First-principles data

Co4Pt5Cd in P4/mmm, on the lattice of Co4Pt5Zn
functional: DFT (PBEsol)
DOS near E_F (about ±0.2 eV): 1.010 states/eV per atom
spin polarization near the Fermi level: -56.68 %
highest spin magnetic moment among all atomic sites: 1.820 Bohr magnetons
orbital moment of the most magnetic element: 0.076 Bohr magnetons

PdFe in Pm-3m
functional: DFT-LDA
remark: not the ground state
DOS near E_F (about ±0.2 eV): 1.495 states/eV per atom
average electron speed at the Fermi level: 2.656 10⁵ m/s
spin polarization near the Fermi level: -87.20 %
highest spin magnetic moment among all atomic sites: 3.032 Bohr magnetons
measured: PdFe (CuAuI type, P4/mmm): ordered moment = 2.85 μB (for Fe)

LaNiO3 in Imma
functional: EV93
DOS near E_F (about ±0.2 eV): 0.318 states/eV per atom

Zr6In2N in P4/mmm, on the lattice of Ti6In2N
functional: DFT (r2SCAN)
DOS near E_F (about ±0.2 eV): 0.743 states/eV per atom

PtPdCu3 in Imm2
functional: DFT (r2SCAN)
DOS near E_F (about ±0.2 eV): 0.467 states/eV per atom

MnVSe3 in P21/m, +0.75% biaxial strain in the (001) plane
functional: hybrid DFT (HSE06)
DOS near E_F (about ±0.2 eV): 0.102 states/eV per atom
highest spin magnetic moment among all atomic sites: 4.037 Bohr magnetons

Pt5CuAl4 in P4/mmm
functional: LAK
DOS near E_F (about ±0.2 eV): 0.256 states/eV per atom

WRh2Al in P4/mmm, -2% biaxial strain in the (100) plane
functional: vdW-DF-cx
DOS near E_F (about ±0.2 eV): 0.295 states/eV per atom
average electron speed at the Fermi level: 6.233 10⁵ m/s

MgRh4In3 in Cmmm
functional: DFT (r2SCAN)
DOS near E_F (about ±0.2 eV): 0.192 states/eV per atom

CuSnSb in P3m1
functional: hybrid DFT (HSE06)
DOS near E_F (about ±0.2 eV): 0.352 states/eV per atom
average electron speed at the Fermi level: 12.06 10⁵ m/s

CoNiAgCu in Pmm2
functional: DFT-LDA
DOS near E_F (about ±0.2 eV): 1.146 states/eV per atom
average electron speed at the Fermi level: 2.377 10⁵ m/s
spin polarization near the Fermi level: -64.41 %
polycrystalline shear modulus in the Voigt-Reuss-Hill approximation: 62.51 GPa
VRH Young's modulus: 169.5 GPa
highest spin magnetic moment among all atomic sites: 1.548 Bohr magnetons

FeCo6Sb in P4/mmm
functional: DFT (PBEsol)
DOS near E_F (about ±0.2 eV): 1.365 states/eV per atom
spin polarization near the Fermi level: -52.22 %
highest spin magnetic moment among all atomic sites: 2.386 Bohr magnetons

Y2SnC in P63/mmc
functional: HISS
DOS near E_F (about ±0.2 eV): 0.213 states/eV per atom

FeSi2 in I4/mmm
functional: DFT (PBEsol)
DOS near E_F (about ±0.2 eV): 0.860 states/eV per atom
average electron speed at the Fermi level: 2.711 10⁵ m/s
spin polarization near the Fermi level: -48.51 %
highest spin magnetic moment among all atomic sites: 0.534 Bohr magnetons
energy relative to the Cmce phase: 283.3 meV atom⁻¹

Hf2OsIn in P4/mmm, on the lattice of Hf2FeIn
functional: DFT (r2SCAN)
DOS near E_F (about ±0.2 eV): 0.691 states/eV per atom

Ca3CePd4 in P4/mmm
functional: SOGGA
DOS near E_F (about ±0.2 eV): 1.090 states/eV per atom
spin polarization near the Fermi level: 44.39 %
highest spin magnetic moment among all atomic sites: 0.472 Bohr magnetons